Computed values

amorphous Al2O3 with a surface OH concentration of 7.2 per nm², reaction O-H* + InMe3 → O-InMe2* + CH4 (first ligand exchange), 1.11 nm² surface cell by r2SCAN+rVV10 (remark: this method missed its lab check on barriers; one patch of a glass that a learned potential made) → energy barrier measured from the adsorbed state 0.52 eV, E_TS − E(separated reactants) -0.79 eV, reverse activation energy from the adsorbed products 1.79 eV